{"formula": "triclinic C15H9Cl2NO3", "sg": "P-1, No. 2", "xc": "r²SCAN+rVV10", "mean atomic volume [Å3/atom]": 11}
{"formula": "orthorhombic ordered Ba0.5Ca0.5Cu5", "sg": "Pmmm, No. 47", "xc": "DFT (r2SCAN)", "Vzz(Ba) [×10²¹ V/m²]": 12.5, "quadrupole asymmetry parameter for barium": 0.04, "Ba quadrupolar coupling magnitude [MHz]": 71.1, "highest zero-field quadrupole resonance frequency of the Ba nuclei [MHz]": 35.6, "Vzz(Ca) [×10²¹ V/m²]": 2.80, "quadrupole asymmetry parameter for calcium": 0.12}
{"formula": "RbKCuBr4", "sg": "P21/m", "xc": "r²SCAN+U+rVV10", "molecular-field ordering temperature [K]": 205, "θCW [K]": -202, "bandwidth of the spin-wave dispersion [meV]": 107, "maximum magnon velocity [km s⁻¹]": 110}
{"formula": "cubic antiperovskite Ca3GeO", "xc": "DFT (r2SCAN)", "second-order elastic constant C11 [GPa]": 141, "second-order elastic constant C12 [GPa]": 26.6, "second-order elastic constant C44 [GPa]": 54.7}
{"formula": "tetragonal AgRuSrP", "sg": "P4/nmm, No. 129", "xc": "DFT (r2SCAN)", "absorption cross section per unit volume of a small sphere in water from 400 to 700 nm [μm²/μm³]": 23, "absorption cross section per unit volume of a small sphere in water from 700 to 1350 nm [μm²/μm³]": 7.7}
{"formula": "orthorhombic Ga2CoSc", "sg": "Cmcm, No. 63", "xc": "DFT (r2SCAN)", "Vzz(Sc) [×10²¹ V/m²]": -3.14, "quadrupole asymmetry parameter for scandium": 0.55, "Sc quadrupolar coupling magnitude [MHz]": 16.7, "highest zero-field quadrupole resonance frequency of the Sc nuclei [MHz]": 3.47, "Vzz(Co) [×10²¹ V/m²]": 1.83, "quadrupole asymmetry parameter for cobalt": 0.91}
{"formula": "Cs2Al2Si3O10", "sg": "Fdd2", "xc": "DFT (r2SCAN)", "elastic shear modulus [GPa]": 23.6, "elastic modulus [GPa]": 56.6, "Poisson coefficient": 0.20, "crystallographic density Dx [g/cm³]": 3.35, "bulk modulus of elasticity [GPa]": 30.5, "universal anisotropy index A^U": 1.1}
{"formula": "trigonal ScSrNaCl6", "sg": "P-31c, No. 163", "xc": "hybrid DFT (HSE06)", "calculated minimum direct band gap [eV]": 5.55, "calculated fundamental gap including spin–orbit effects [eV]": 5.42}